Simulation summary

ScLaAgCu (#216)
functional: PET-OMat-S (machine-learned potential)
V/N: 23 Å³/atom

Tl$_{3}$InP$_{2}$Sb$_{2}$ (#5), using the Tl$_{3}$InP$_{2}$Bi$_{2}$ cell parameters
functional: r2SCAN
lowest optical-branch frequency at the BZ center (negative for an imaginary mode): 32.12 1/cm

WCo$_{3}$Si$_{4}$ (#146)
functional: r2SCAN
electronic density of states near the Fermi level (within about 0.2 eV): 0.708 states/eV per atom

HfV$_{3}$S$_{6}$ (#148)
functional: PBEsol
remark: doubtful
hole effective mass (harmonic mean over directions): 0.830 m0

SbNO (Cc), +0.5% biaxial strain in the (001) plane
functional: MS2
V/N: 20 Å³/atom

PdIn$_{2}$ (#140), biaxially strained by -0.8% in the (100) plane
functional: MACE-MPA-0 (machine-learned potential)
lowest optical-branch frequency at the BZ center (negative for an imaginary mode): 65.19 1/cm

Pb3CdTe4 (C2/m)
functional: r2SCAN
heat of formation: -0.5 eV/atom

delta′-NbN, +0.8% strain applied along the [0001] axis
functional: HSE06
remark: without LO-TO splitting
highest-frequency Γ mode without LO–TO splitting: 685 1/cm

WCoPt (#44), +2% strain applied along the [010] axis
functional: r2SCAN
length of lattice vector a: 2.686 Å
cell length b: 3.777 Å
length of lattice vector c: 8.102 Å
theoretical density: 17.69 g/cc
average distance from each atom to its closest neighbor: 2.625 Å
min. Pt–1NN distance: 2.623 Å

Be$_{3}$ZnS$_{2}$Se$_{2}$ (#160)
functional: DD-r2SCANH
calculated band gap: 3.3 eV

La$_{2}$NiGa (#160)
functional: LDA (VWN)
electronic density of states near the Fermi level (within about 0.2 eV): 1.040 states/eV per atom
Fermi velocity averaged over the Fermi surface: 2.348 10⁵ m/s

YCuOTe (#129)
functional: r2SCAN
V/N: 19 Å³/atom

BeCdSeTe (Pmm2)
functional: PBEsol0
calculated band gap: 2.4 eV

BaBe2P2 (I4/mmm)
functional: mBEEF
electron effective mass: 0.53 m0

NbNi$_{2}$ (#71), biaxially strained by +1.2% in the (001) plane
functional: HSE06
calculated band gap: 0.0 eV

CsClF6 (R-3m)
functional: mBEEF
calculated minimum direct energy gap: 3.591 eV

Tl$_{2}$H$_{2}$I$_{3}$Br (#42), biaxially strained by +1% in the (001) plane
functional: r2SCAN
strain energy: 0.558 meV atom⁻¹
average in-plane normal stress (+ tensile, − compressive): 0.267 GPa

CsAuSe$_{2}$O$_{8}$ (#2)
functional: MACE-MPA-0+D3(BJ) (machine-learned potential)
V/N: 19 Å³/atom

Ti$_{2}$RhPtGa$_{2}$ (#187), biaxially strained by +0.8% in the (0001) plane
functional: PBEsol
remark: without LO-TO splitting
highest-frequency Γ mode without LO–TO splitting: 300 1/cm

V$_{5}$Zn (#65)
functional: PBEsol
compression modulus: 180 GPa

CrB$_{4}$ (#71), -0.8% strain applied along the [100] axis
functional: r2SCAN
remark: without LO-TO splitting
highest-frequency Γ mode without LO–TO splitting: 965 1/cm

NaAg$_{2}$Cl$_{3}$ (#139)
functional: PBEsol
electron effective mass: 0.29 m0

Ta8MnMo (P-1)
functional: r2SCAN
remark: without LO-TO splitting
highest-frequency Γ mode without LO–TO splitting: 248 1/cm

AuAg$_{4}$ (#71)
functional: MACE-MPA-0 (machine-learned potential)
lowest optical-branch frequency at the BZ center (negative for an imaginary mode): 49.20 1/cm